Simulation summary

Crystal & Case & Functional & Remark & Result \\
\hline
pristine Mo(110) & surface Mo atom (bonded to 10 Mo, and to O and C of the adsorbate; level with the adsorbate-free surface's top heavy atom; one of 4 alike) beside the adsorbed product of the step Ru(dmbd)(CO)3 → Ru(dmbd)(CO)2* + CO* (dmbd = 2,3-dimethylbutadiene), surface coverage 0.89 nm⁻² & PBEsol ΔSCF on r2SCAN+rVV10 geometries & its lab check passed, but had no case like this; the product may have lower forms & Mo 3d5/2 core-electron binding energy (CEBE) from E$_F$ on a scale anchored to one measured line 227.87 eV; molybdenum 3d5/2 core-electron binding energy shift (ΔCEBE) from the same level in the substrate -0.03 eV \\
(2×2)-O/Ru(0001) (0.25 ML, hcp hollow) & Mo atom (bonded to 5 Cl, and to O of the surface) of intact adsorbed MoCl5, surface coverage 0.99 nm⁻² & PBEsol ΔSCF on r2SCAN+rVV10 geometries & its lab check passed, but had no case like this; its calibration, in a metal, may not carry over; at best metastable, as a reacted form is lower; about the mean of a spin-split line; less sure for a transition metal in a compound & Mo 3d5/2 core-electron binding energy (CEBE) from E$_F$ on a scale anchored to one measured line 228.64 eV \\